DFT results

We ran PBEsol ΔSCF on r2SCAN geometries on a defect pair of a F interstitial defect and Ge on a lattice site in Si-I (charge +1, atom: F with 2 Si at 1.75 Å, part of the defect) (remark: such values missed their lab check, which had only other elements; one k-point can split like atoms by about 0.3 eV) and found that its F 1s core-level binding energy shift relative to interstitial F in charge state +1 is 0.00 eV. We ran PBEsol ΔSCF on r2SCAN+rVV10 geometries on an F atom (bonded to W, and to Si of the surface) of intact adsorbed WF6 on a-Si3N4 surface at coverages of 4.3 nm⁻² for NH2 and 4.3 nm⁻² for NH (θ = 0.86 nm⁻²) (remark: not checked against measurements; one small patch, and a learned potential made the glass; the surface is metastable, as it has a lower form; partly dissociated, with a bond stretched by over 18%) and found that its F 1s core-level shift with respect to W-bound F in gaseous WF6 is -4.11 eV. We ran HSE06 ΔSCF on r2SCAN geometries on a defect pair of a vacant Si site and a F substitutional on C in 4H-CSi (P63mc, no. 186) (4H polytype, charge -1, on the Si site with 4 C at 1.88 to 1.89 Å and the C site with 4 Si at 1.88 to 1.90 Å, atom: F with 3 Si at 1.91 to 2.36 Å, part of the defect) (remark: such values missed their lab check, which had only other elements) and found that its F 1s core-level binding energy shift relative to substitutional F on the C site in charge state +1 is -0.37 eV. When an F atom (in C5HF6O2; bonded to C; one of 6 alike) of reacted hexafluoroacetylacetone (enol) (split into C5HF6O2 (on Si) and H (on O)) on dehydrated a-SiO2 (strained, exposed Si sites, 1.4 free OH nm⁻²) (θ = 0.69 nm⁻²) is calculated with r2SCAN ΔSCF on r2SCAN+rVV10 geometries (remark: not checked against measurements; one small patch, and a learned potential made the glass; the surface is metastable, as it has a lower form; other products may be lower), the F 1s CLS w.r.t. the C-bound F site of gas-phase H(hfac) (heavy-neighbour distance 1.34 Å) is -0.84 eV, the initial-state part of the F 1s shift (relative to F bonded to C in gaseous Hhfac, 1.34 Å from its heavy neighbour) is -0.21 eV and the final-state (screening) part of the F 1s shift (relative to F bonded to C in gaseous Hhfac, 1.34 Å from its heavy neighbour) is -0.63 eV. When an F atom (bonded to Al of the surface) of reacted CF (split into C (on Al and Ni) and F (on Al)) on bare NiAl(110) (coverage 1.08 per nm²) is calculated with RPBE ΔSCF on r2SCAN+rVV10 geometries (remark: not checked against measurements; other products may be lower), the F 1s core-electron binding energy shift (ΔCEBE) relative to F bound to H in an isolated HF molecule once the adsorbate-free substrate's work function is added is -6.31 eV. When an F atom (bonded to 3 Mg of the surface; accepting an H bond from O) of reacted HF (split into F (on Mg) and H2O (with OH from the slab, with no bond to the surface)) on hydroxylated MgO(111), with 13.1 bridging OH per nm² (coverage 1.09 per nm²) is calculated with HSE06 ΔSCF on r2SCAN+rVV10 geometries (remark: not checked against measurements; other products may be lower), the F 1s core-level shift with respect to H-bound F in gaseous HF is -6.30 eV. We ran r2SCAN ΔSCF on r2SCAN+rVV10 geometries on an F atom (bonded to B, and to Ti of the surface; one of 2 alike) of intact adsorbed BF3 on clean (001) face of TiSi2 in the C54 structure (θ = 0.64 nm⁻²) (remark: not checked against measurements; the thin slab distorts; the surface is metastable, as it has a lower form) and found that its F 1s core-electron binding energy shift (ΔCEBE) relative to F bound to B in an isolated BF3 molecule once the adsorbate-free substrate's work function is added is -4.87 eV, its initial-state term of ΔEB(F 1s) relative to F attached to B in BF3 gas, after adding the work function Φ of the adsorbate-free surface is -1.07 eV and its core-hole screening part of the F 1s CLS relative to F bonded to B in an isolated BF3 molecule, with the pre-adsorption surface work function added to the binding energy is -3.80 eV. When an F atom (bonded to Si; one of 2 alike) of intact adsorbed SiF4 on bare α-Al2O3(0001) (coverage 0.73 per nm²) is calculated with PBEsol ΔSCF on r2SCAN+rVV10 geometries (remark: not checked against measurements; partly dissociated, with a bond stretched by over 18%; a bond of the surface opens), the F 1s core-level shift with respect to Si-bound F in gaseous SiF4 is -2.34 eV. We ran r2SCAN ΔSCF on r2SCAN+rVV10 geometries on an F atom (bonded to Ti of the surface; one of 2 alike) of reacted F2 (split into 2 × F (on Ti)) on bare, unpassivated (100) TiN (θ = 0.86 nm⁻²) (remark: not checked against measurements; other products may be lower) and found that its F 1s BE shift vs. F bound to F in F2(g), with the adsorbate-free surface's work function added is -10.15 eV, its F 1s BE shift due to initial-state effects (reference: F attached to one F in an isolated F2 molecule, after addition of the work function of the surface without adsorbate) is -5.75 eV and its screening contribution to the F 1s binding energy shift vs. F bonded to F in gaseous F2 (adsorbate-free surface work function added) is -4.40 eV. When an F atom (in CF; bonded to C) of reacted CF2 (split into CF (on Ru) and F (on Ru)) on Ru(0001) with one hcp-bound O atom per four top-layer Ru atoms (2×2 periodicity) (θ = 0.99 nm⁻²) is calculated with r2SCAN ΔSCF on r2SCAN+rVV10 geometries (remark: not checked against measurements; other products may be lower), the F 1s core-electron binding energy shift (ΔCEBE) relative to F bound to C in an isolated CF2 molecule once the adsorbate-free substrate's work function is added is -4.54 eV, the initial-state term of ΔEB(F 1s) relative to F attached to C in CF2 gas, after adding the work function Φ of the adsorbate-free surface is -0.66 eV and the core-hole screening part of the F 1s CLS relative to F bonded to C in an isolated CF2 molecule, with the pre-adsorption surface work function added to the binding energy is -3.88 eV. When an F atom (bonded to Hf, and to Hf of the surface; one of 2 alike) of intact adsorbed HfF4 on hydroxylated monoclinic HfO2(-111), with 2.3 terminal OH and 2.3 bridging OH per nm² (coverage 0.76 per nm²) is calculated with r2SCAN ΔSCF on r2SCAN+rVV10 geometries (remark: not checked against measurements), the F 1s core-level shift with respect to Hf-bound F in gaseous HfF4 is -2.05 eV, the initial-state contribution to the F 1s core-level shift relative to F bonded to Hf in gas-phase HfF4 is -0.50 eV and the final-state effect on the F 1s core-electron binding energy shift from F bonded to Hf in gaseous HfF4 is -1.55 eV. We ran PBEsol ΔSCF on r2SCAN geometries on a defect pair of a F interstitial defect and an Al substitutional on Ga in hexagonal GaN (charge +1, atom: F with 1 N at 1.54 Å and 1 Al at 1.79 Å, part of the defect) (remark: such values missed their lab check, which had only other elements; less sure, as charge may have moved towards the hole) and found that its F 1s core-level binding energy shift relative to substitutional F on the N site in charge state +2 is 0.09 eV. We ran r2SCAN ΔSCF on r2SCAN+rVV10 geometries on an F atom (bonded to 2 Zn of the surface) of reacted F2 (split into F (on Ga and Zn) and F (on Zn)) on bare a-InGaZnO4 (θ = 0.86 nm⁻²) (remark: not checked against measurements; one small patch, and a learned potential made the glass; other products may be lower) and found that its chemical shift ΔEb of the fluorine 1s binding energy relative to fluorine bonded to fluorine in F2 vapour is -6.55 eV, its initial-state F 1s CLS vs F bonded to F in F2(g) is -3.35 eV and its final-state effect on the fluorine 1s core-level shift from fluorine bonded to another F atom in an isolated F2 molecule is -3.20 eV. When a defect pair of a S substitutional on O and a F substitutional on O in beta-Ga2O3 (C2/m, no. 12) (charge +1, on the O site with 3 Ga at 1.84 to 1.94 Å, atom: F with 3 Ga at 1.95 to 2.22 Å, part of the defect) is calculated with r2SCAN ΔSCF (remark: such values missed their lab check, which had only other elements), the F 1s core-level binding energy shift relative to substitutional F on the O site in charge state +1 is -0.13 eV, the initial-state F 1s binding-energy shift with respect to the F_O defect with charge +1 is -0.07 eV and the core-hole screening contribution to the F 1s binding-energy shift with respect to substitutional F_O with charge +1 is -0.06 eV. We ran r2SCAN ΔSCF on a defect pair of a Mg substitutional on Ti and a F substitutional on O in anatase (O2Ti) (charge -1, atom: F with 2 Ti at 2.07 Å, 1 Mg at 2.09 Å and 2 O at 2.52 to 2.53 Å, part of the defect) (remark: such values missed their lab check, which had only other elements) and found that its F 1s core-level binding energy shift relative to substitutional F on the O site in charge state +1 is -0.29 eV, its initial-state F 1s binding-energy shift with respect to the F_O defect with charge +1 is -0.49 eV and its core-hole screening contribution to the F 1s binding-energy shift with respect to substitutional F_O with charge +1 is 0.20 eV. When an F atom (bonded to Al of the surface) of reacted CF2 (split into CF (on Al and N) and F (on Al)) on bare, unpassivated (10-10) AlN (θ = 1.08 nm⁻²) is calculated with r2SCAN ΔSCF on r2SCAN+rVV10 geometries (remark: not checked against measurements; other products may be lower), the F 1s core-level shift with respect to C-bound F in gaseous CF2 is -6.36 eV, the initial-state contribution to the F 1s core-level shift relative to F bonded to C in gas-phase CF2 is -4.68 eV and the final-state effect on the F 1s core-electron binding energy shift from F bonded to C in gaseous CF2 is -1.68 eV. When an F atom (bonded to S; one of 2 alike) of intact adsorbed SF4 on pristine Rh(111) (θ = 1.01 nm⁻²) is calculated with PBEsol ΔSCF on r2SCAN+rVV10 geometries (remark: not checked against measurements), the F 1s CLS w.r.t. S-bound F in SF4(g) (heavy-neighbour distance 1.56 Å, adsorbate-free surface WF added) is -4.94 eV. We ran PBEsol ΔSCF on r2SCAN+rVV10 geometries on an F atom (in F3Si; bonded to Si; one of 3 alike) of reacted SiF4 (split into F3Si (on O) and F (on Mo)) on p(2×1)-O/Mo(110) (0.5 ML, threefold hollow) (θ = 0.89 nm⁻²) (remark: not checked against measurements; other products may be lower) and found that its F 1s core-electron binding energy shift (ΔCEBE) relative to F bound to Si in an isolated SiF4 molecule once the adsorbate-free substrate's work function is added is -2.25 eV. When an F atom (bonded to P of the surface) of reacted F2 (split into F (on P) and F (on In)) on bare, unpassivated (110) InP (θ = 0.68 nm⁻²) is calculated with HSE06 ΔSCF on r2SCAN+rVV10 geometries (remark: not checked against measurements; other products may be lower), the chemical shift ΔEb of the fluorine 1s binding energy relative to fluorine bonded to fluorine in F2 vapour is -6.03 eV. When an F atom (bonded to Ta of the surface; one of 2 alike) of reacted CF4 (split into CF2 (on Ta) and 2 × F (on Ta)) on uncovered, distorted (100) face of TaN in its cubic phase (θ = 0.65 nm⁻²) is calculated with r2SCAN ΔSCF on r2SCAN+rVV10 geometries (remark: not checked against measurements; the thin slab distorts; the surface is metastable, as it has a lower form; the slab is probably too thin, so it may be 0.4 eV off; other products may be lower), the F 1s core-electron binding energy shift (ΔCEBE) relative to F bound to C in an isolated CF4 molecule once the adsorbate-free substrate's work function is added is -7.82 eV, the initial-state term of ΔEB(F 1s) relative to F attached to C in CF4 gas, after adding the work function Φ of the adsorbate-free surface is -3.75 eV and the core-hole screening part of the F 1s CLS relative to F bonded to C in an isolated CF4 molecule, with the pre-adsorption surface work function added to the binding energy is -4.07 eV. We ran PBEsol ΔSCF on r2SCAN geometries on F on O's site next to N on O's site in Si2N2O (Cmc21) (charge 0, atom: F with 2 Si at 1.78 Å, part of the defect) (remark: such values missed their lab check, which had only other elements) and found that its F 1s core-level binding energy shift relative to substitutional F on the O site in charge state +1 is -0.68 eV. We ran RPBE ΔSCF on r2SCAN+rVV10 geometries on an F atom (in F3Si; bonded to Si; one of 2 alike) of reacted SiF4 (split into F3Si (on Ru) and F (on Al and Ru)) on bare RuAl(110) (coverage 1.00 per nm²) (remark: not checked against measurements; other products may be lower) and found that its F 1s core-electron binding energy shift (ΔCEBE) relative to F bound to Si in an isolated SiF4 molecule once the adsorbate-free substrate's work function is added is -4.59 eV. When an Y substitutional on Ca in CaF2 (calcium fluoride) (Fm-3m, no. 225) (charge +1, atom: F with 1 Y at 2.28 Å and 3 Ca at 2.41 to 2.42 Å, 2.3 Å from the defect) is calculated with HSE06 ΔSCF on r2SCAN geometries (remark: such values missed their lab check, which had only other elements), the F 1s BE shift vs. pristine crystal is 1.00 eV. When an F atom (bonded to 3 Cu of the surface; one of 2 alike) of reacted XeF2 (split into Xe (with no bond to the surface) and 2 × F (on Cu)) on bare Cu(111) (coverage 1.14 per nm²) is calculated with PBEsol ΔSCF on r2SCAN+rVV10 geometries (remark: not checked against measurements; other products may be lower), the F 1s core-electron binding energy shift (ΔCEBE) relative to F bound to Xe in an isolated XeF2 molecule once the adsorbate-free substrate's work function is added is -3.39 eV. We ran PBEsol ΔSCF on r2SCAN geometries on a defect pair of a vacant Zn site and a F substitutional on O in wurtzite OZn (P63mc, no. 186) (charge -1, atom: F with 3 Zn at 2.04 to 2.05 Å, part of the defect) (remark: such values missed their lab check, which had only other elements) and found that its F 1s core-level binding energy shift relative to substitutional F on the O site in charge state +1 is -0.98 eV. When an F atom (in C2F3O2; bonded to C; one of 3 alike) of reacted CF3COOH (split into C2F3O2 (on Ir) and H (on O)) on Ir(111), with a quarter layer of O in fcc hollows (2×2) (coverage 0.98 per nm²) is calculated with PBEsol ΔSCF on r2SCAN+rVV10 geometries (remark: not checked against measurements; other products may be lower), the F 1s core-electron binding energy shift (ΔCEBE) relative to F bound to C in an isolated CF3COOH molecule once the adsorbate-free substrate's work function is added is -1.27 eV. We ran PBEsol ΔSCF on r2SCAN+rVV10 geometries on an F atom (bonded to 3 W of the surface; one of 2 alike) of reacted NF3 (split into N (on W) and 3 × F (on W)) on bare W(110) (coverage 0.88 per nm²) (remark: not checked against measurements; other products may be lower) and found that its F 1s core-electron binding energy shift (ΔCEBE) relative to F bound to N in an isolated NF3 molecule once the adsorbate-free substrate's work function is added is -4.77 eV. We ran PBEsol ΔSCF on r2SCAN+rVV10 geometries on an F atom (in C2F3O2; bonded to C; one of 2 alike) of reacted CF3COOH (split into C2F3O2 (on Zr) and H (on O)) on hydroxyl-covered monoclinic ZrO2(-111) with a bridging OH density of 4.5 × 10¹⁴ cm⁻² (θ = 0.75 nm⁻²) (remark: not checked against measurements; other products may be lower) and found that its F 1s core-level shift with respect to C-bound F in gaseous CF3COOH is -1.09 eV. When a defect pair of a F interstitial defect and Al on a lattice site in diamond-cubic Ge (Fd-3m, no. 227) (at the measured lattice, charge -2, atom: F with 1 Al at 1.80 Å, part of the defect) is calculated with HSE06 ΔSCF on r2SCAN geometries (remark: such values missed their lab check, which had only other elements; one k-point can split like atoms by about 0.3 eV), the F 1s core-level binding energy shift relative to interstitial F in charge state -1 is 1.18 eV. We ran PBEsol ΔSCF on r2SCAN geometries on F on O's site next to N on O's site in HfZrO4 (Pc) (polar orthorhombic phase, Hf and Zr in alternate (001) planes, charge +2, on the O site with 2 Hf at 2.04 to 2.13 Å and 1 Zr at 2.17 Å and the O site with 2 Zr at 2.04 to 2.16 Å and 1 Hf at 2.13 Å, atom: F with 2 Hf at 2.15 to 2.23 Å, 1 Zr at 2.38 Å and 4 O at 2.51 to 2.71 Å, part of the defect) (remark: such values missed their lab check, which had only other elements) and found that its F 1s core-level binding energy shift relative to substitutional F on the O site in charge state +1 is -0.02 eV.